Simulation summary

We ran SevenNet-0 (machine-learned potential) on Ag2CdSiSSe3 (Cm) and found that its K0 is 45 GPa. We ran MACE-MPA-0 (machine-learned potential) on ScCuIn (P6_3/mmc) and found that its K0 is 75 GPa. We ran GGA-PBEsol on Sr2RuGa (R3m) and found that its K0 is 26 GPa. When CuHg2ScSe4 (I-4) is calculated with GGA-PBEsol, the K0 is 58 GPa.